| formula | space group | system | functional | remark | γ_surf [J/m^2] |
|---|---|---|---|---|---|
| CaHfN2 | R-3m, no. 166 | (11-20) face, 11.4 Å slab | HSE12s | doubtful: it includes the strain energy of another functional's geometry | 2.34 |
| Sc3RhCo2 | P4/mmm, no. 123 | (101) face, 8.9 Å slab | MACE-MPA-0 (machine-learned potential) | - | 1.94 |